Simulation summary

Q: What does HSE06 + SOC give for 3R-calcium disilicide (R-3m, rhombohedral)?
A: The Seebeck coefficient along a at zero doping and T = 300 K is -51 uV/K, the Seebeck coefficient along a at zero doping and T = 600 K is -89 uV/K, the Seebeck coefficient along a at zero doping and T = 900 K is -109 uV/K, the intrinsic Seebeck coefficient along the c axis at 300 K is -7 uV/K, the intrinsic Seebeck coefficient along the c axis at 600 K is -10 uV/K and the intrinsic Seebeck coefficient along the c axis at 900 K is -8 uV/K.

Task: estimate the HSE06 + SOC result for Sn5SeS4 (C2/m).
Answer: intrinsic S(900 K) along the σ_max axis -11 uV/K and intrinsic thermopower along the second most conductive direction at 900 K -14 uV/K

Task: estimate the HSE06 + SOC result for BaIrIn4 (Pmma, orthorhombic).
Answer: intrinsic Seebeck coefficient along the c axis at 300 K 1 uV/K, intrinsic Seebeck coefficient along the c axis at 600 K 5 uV/K and intrinsic Seebeck coefficient along the c axis at 900 K 9 uV/K

Q: What does r2SCAN + SOC give for AuAsTeO6 (P-31c, trigonal) (remark: The undoped crystal's own electrons and holes change the coefficient by 10 μV/K or more up to 10²¹ per cm³ at 300 K, up to 10²¹ at 600 K and up to 10²¹ at 900 K, and the second set's often at heavier doping and lower temperature too. Those values, of which some even have their sign reversed, hang on the overlap, and on giving electrons and holes the same relaxation time. r2SCAN can close a real gap)?
A: The intrinsic Seebeck coefficient at 600 K is 10 uV/K and the intrinsic Seebeck coefficient at 900 K is -3 uV/K.